Computed values

Ca2AlTaO6 (space group #123) by rSCAN => V/N 11.5 Å³ per atom
Sc2CuSiN4 (space group #187) by DFT-PBEsol => V/N 11.4 Å³ per atom
NiPt (space group R-3m), -1% biaxial strain in the (0001) plane by MEAM (force field) => V/N 13.1 Å³ per atom
TaMo2 (space group #139) by DFT (LDA) => D(E) averaged from about 0.2 eV below to about 0.2 eV above E_F 0.426 states/eV per atom, avg. Fermi velocity v_F 7.982 10⁵ m/s